When a pair made of Sn on the Hf site and C on the O site (Sn_Hf–C_O) in m-HfO2 (charge -1, spin 1/2, on the O site with 4 Hf at a mean 2.20 Å, about C1 symmetry, nucleus: O with 3 Hf at 2.08 to 2.26 Å and 1 Sn at 2.34 Å, 2.71 Å from the atom with the most spin) is calculated with HSE (remark: this charge is never the stable one), the ¹⁷O hyperfine coupling (A_xx + A_yy + A_zz)/3 is -14.1 MHz, the anisotropic ¹⁷O hyperfine coupling constant b (A∥ = a + 2b) is -4.09 MHz, the ¹⁷O C_Q is -1.12 MHz, the η is 0.22, the Voronoi spin population of the atom is 0.025 electrons and the spin-up minus spin-down s occupation in the atom's PAW sphere is 0.002 electrons.

We ran DD-PBE0 on HSE06 geometries on a pair made of an Al monovacancy and Hf on the Al site (V_Al–Hf_Al) in alpha-Al2O3 (charge +2, spin 2, about C1 symmetry, nucleus: O with 4 Al at 1.89 to 2.04 Å, 5.11 Å from the atom with the most spin) (remark: the ground state is unsure) and found that its ¹⁷O hyperfine coupling (A_xx + A_yy + A_zz)/3 is -9.98 MHz, its anisotropic ¹⁷O hyperfine coupling constant b (A∥ = a + 2b) is -9.09 MHz, its ¹⁷O C_Q is -1.79 MHz and its Voronoi spin population of the atom is 0.208 electrons.

We ran DD-PBE0 on HSE06 geometries on a pair made of F on the O site and Ca on the Zr site (F_O–Ca_Zr) in m-ZrO2 (charge 0, spin 1/2, on the O site with 3 Zr at a mean 2.09 Å, about C1 symmetry, nucleus: O with 1 O at 2.13 Å and 4 Zr at 2.22 to 2.35 Å, 2.13 Å from the atom with the most spin) (remark: this charge is never the stable one) and found that its ¹⁷O hyperfine coupling (A_xx + A_yy + A_zz)/3 is -64.4 MHz, its anisotropic ¹⁷O hyperfine coupling constant b (A∥ = a + 2b) is -58.8 MHz, its ¹⁷O C_Q is -5.78 MHz and its Voronoi spin population of the atom is 0.362 electrons.

We ran HSE on Sr on Hf's site next to Ta on Hf's site in HfZrO4 in Pc (polar orthorhombic phase, Hf and Zr in alternate (001) planes, charge -2, spin 1/2, about C1 symmetry, nucleus: O with 1 Ta at 2.04 Å, 1 Zr at 2.13 Å and 1 Hf at 2.14 Å, 2.04 Å from the atom with the most spin) and found that its ¹⁷O hyperfine coupling (A_xx + A_yy + A_zz)/3 is 3.92 MHz, its anisotropic ¹⁷O hyperfine coupling constant b (A∥ = a + 2b) is -3.82 MHz, its ¹⁷O C_Q is 2.55 MHz, its η is 0.26, its Voronoi spin population of the atom is 0.042 electrons and its spin-up minus spin-down s occupation in the atom's PAW sphere is -0.001 electrons.